[RPBE//rev-vdW-DF2] adsorbed cyclic C(CH2CH3)CH2CH2CH2CH2 on the RuAl(110) surface exposing both Al and Ru (remark: the same calculation in rev-vdW-DF2 missed its lab check; some starts fell apart, so it may be short-lived): formation energy w.r.t. CH4(g) + H2(g) = 6.93 eV
[r2SCAN meta-GGA] an O vacancy near the interface of amorphous HfO2 on amorphous Al2O3, 4.1 Å into the amorphous Al2O3 from interface 1, at a site bonded to 3 Al, Fermi level at the VBM of amorphous HfO2, against O2 molecules (remark: one site in one model; not converged with the cell's size; not checked against measurements): formation energy (q = +1) = 3.98 eV
[r²SCAN+rVV10//rev-vdW-DF2] COOH on the (321) surface of molybdenum precovered with 10.8 fluorine atoms per nm², 1.11 nm² cell (remark: the same calculation in rev-vdW-DF2 missed its lab check on clean surfaces; the layer rearranges into a higher form than its reference, and a lower one may exist): formation energy w.r.t. H2O(g) + CH4(g) + H2(g) = 1.68 eV, change in E_ads with respect to the pristine surface (positive = less strongly bound) = 1.27 eV
[HSE06 hybrid DFT] near-interface interstitial O atom in the Al2O3-on-GaN(0001) stack, 5.4 Å into the GaN from interface 2, the N face, (000-1), of GaN against Al2O3, bonded to 4 Ga at charge +2, bonded to 2 Ga + 1 N at charge 0, Fermi level at the VBM of GaN, against O2 molecules (remark: one site in one model; includes a wider rearrangement of the stack; the defect moves or rebonds away from this site; not checked against measurements): formation energy (q = +2) = -1.20 eV, formation energy (q = +1) = 0.20 eV
[rev-vdW-DF2] CHCCHC/Rh(100) (remark: this method missed its lab check): formation energy w.r.t. CH4(g) + H2(g) = 3.78 eV
[HSE06 hybrid DFT] interstitial H near the interface of ZrO2/SiO2 on Si(001), 1.0 Å into the amorphous ZrO2 from interface 3, the second interface of SiO2 with ZrO2, bonded to 1 O at charge +1, bonded to 2 Zr at charge -1, Fermi level at the VBM of Si, against H2 molecules (remark: one site in one model; not converged with the cell's size; its depth differs with its charge; not checked against measurements): formation energy (q = -1) = 0.84 eV
[r²SCAN+rVV10] Mo_Si defect near the amorphous SiO2/1L MoS2 interface, 3.1 Å into the amorphous SiO2 from interface 2, at a site bonded to 4 O, Fermi level at the VBM of monolayer MoS2, against bcc Mo and Si (remark: one site in one model; includes a wider rearrangement of the stack; not checked against measurements): formation energy (q = 0) = 4.04 eV
[HSE06 hybrid DFT] interstitial oxygen in amorphous gallium zinc oxide (Ga:Zn = 2:1), mean over sites, Fermi level at the conduction band minimum, against ½O2 (remark: a learned potential made the glass; not checked against measurements, and a related check on crystals missed): defect formation energy, q = 0 = 1.10 eV, defect formation energy, q = -2 = -2.14 eV
[r²SCAN+rVV10//rev-vdW-DF2] Cp adsorbed on Co/Si-terminated CoSi(100) precovered with 15.4 Si per nm², 1.17 nm² cell (remark: the same calculation in rev-vdW-DF2 missed its lab check on clean surfaces; the slab's lower magnetic state isn't used): formation energy w.r.t. CH4(g) + H2(g) = 5.07 eV, change in E_ads with respect to the pristine surface (positive = less strongly bound) = -0.35 eV
[r²SCAN+rVV10//rev-vdW-DF2] Me-amd adsorbed on Ru(10-15) precovered with 23.6 B per nm², 1.35 nm² cell, Me-amd: N,N'-dimethylacetamidinate (remark: the same calculation in rev-vdW-DF2 missed its lab check on clean surfaces; the surface itself rearranges; the layer rearranges into a higher form than its reference, and a lower one may exist; the search may have missed a lower arrangement of the layer): formation energy w.r.t. CH4(g) + NH3(g) + H2(g) = 1.64 eV, change in E_ads with respect to the pristine surface (positive = less strongly bound) = -0.59 eV
[rev-vdW-DF2] CHCHCHCHCCH/W(110) (remark: this method missed its lab check): formation energy w.r.t. CH4(g) + H2(g) = 3.16 eV
[r²SCAN+rVV10//rev-vdW-DF2] Ta(CH3O)3 on Al3Ta(110) with Al termination and an O precoverage of 10.8 per nm², 1.4 nm² cell (remark: the same calculation in rev-vdW-DF2 missed its lab check on clean surfaces; the surface itself rearranges; the layer rearranges into a lower form than its reference): formation energy referenced to solid Ta and gas-phase CH4, H2O and H2 = -2.18 eV, change in E_ads with respect to the pristine surface (positive = less strongly bound) = -1.95 eV